Calculated properties

amorphous phase of InGaZnO₄ (3 K/ps quench), In atom (neighbours O at 2.13, 2.16, 2.16, 2.17, 2.25 and 2.27 Å; nearest metal Zn at 3.00 Å; 2.47 Å from the defect) at interstitial H (charge +1; as a hydroxyl; nearest metals Zn at 2.3 Å, Ga at 2.4 Å, In at 2.5 Å, In at 2.8 Å and Zn at 3.0 Å)
functional: r2SCAN meta-GGA
remark: not checked against measurements; a learned potential made the glass; includes a lasting rearrangement of the glass; without the cell's charged background, about 0.2 eV higher per unit of positive charge; with the core hole its sign may differ
initial-state In 1s binding-energy shift (relative to its element's mean in the defect-free film): -0.17 eV
initial-state In 1s binding-energy shift (relative to the same atom without the defect): 0.17 eV